First-principles data

| Crystal | Space group | Case | Method | Remark | Result |
|---|---|---|---|---|---|
| ScTi2Co3 | P4/mmm | neutral Co-on-Ti antisite, 24-atom cell, from the pure elements | r2SCAN+rVV10 | - | defect formation energy 1.50 eV |
| Au₂Pd₆Pt | C2/m | - | HSE06 hybrid DFT | - | average DOS within approximately ±0.4 eV of the Fermi level 1.002 states/eV per atom |
| TaIrZn2 | I-4m2 | (100) surface, 4.2 Å film | GGA-PBEsol | - | work function 4.15 eV |
| Mg5ZnN4 | Pmmn | C substituting for N (6-fold site), 1 in 16 | r2SCAN meta-GGA | - | total spin magnetic moment of the cell 1 μB; maximum spin magnetic moment on a single atom 0.478 μB |
| Ni₉LaMg₂ | R3̄m | - | DFT-LDA | - | average DOS within approximately ±0.4 eV of the Fermi level 1.150 states/eV per atom; spin polarisation of the electronic states near the Fermi level -16.79 %; maximum spin magnetic moment on a single atom 0.185 μB |
| V₂MgO₄ | I4₁/amd | Ni(V), sublattice concentration 1/8 | PBEsol+DMFT | - | largest long-lived d-shell local moment in the paramagnetic state 1.876 μB; highest instantaneous on-site magnetic moment of the d electrons 2.072 μB |
| YGe (001) | I4₁/amd | d_slab = 5.3 Å | DFT-LDA | - | work function 3.04 eV |
| CoW | R3̄m | - | GGA-PBEsol | - | mean atomic volume 13.1 Å³/atom |
| Ba2MgBi2 | Ibam | - | HSE06 hybrid DFT | - | calculated energy gap 1.10 eV |
| Ni₂Co₂Ru | C2/m | - | optPBE-vdW | - | average DOS within approximately ±0.2 eV of the Fermi level 1.423 states/eV per atom; spin polarisation of the electronic states near the Fermi level -22.07 %; maximum spin magnetic moment on a single atom 1.438 μB |
| CoNi2Se4 | C2/m | (001) surface, 15.9 Å film | r2SCAN meta-GGA | - | mean NN distance 2.342 angstrom; vertical distance between the film's topmost and bottommost nuclei 15.35 angstrom; shortest interatomic contact 2.248 angstrom |
| MAX-phase InZr₂N | - | Bi(In), sublattice concentration 1/8 | r2SCAN+SOC | - | substitutional energy 0.72 eV |
| Mo₃V₃B₄ | C2 | Zr(V) (12-fold site), sublattice concentration 1/9 | HSE06 hybrid DFT | doubtful: it includes the strain energy of another functional's geometry | substitutional energy 1.86 eV |
| ZnSeO3 | Pnma | P substituting for O (1-fold site), 8.33% P | r2SCAN meta-GGA | - | total spin magnetic moment of the cell 1 μB; maximum spin magnetic moment on a single atom 0.418 μB |
| HgCdMg₂Te₃Se | P1 | - | PET-OMAD-S (machine-learned potential) | - | transverse elastic wave velocity in the polycrystal 1.417 km/s; Debye characteristic temperature from elastic data 149.7 K |
| RhAsS | Pca2₁ | Ir(Rh), sublattice concentration 1/8 | GGA-PBEsol | - | substitutional energy 0.17 eV |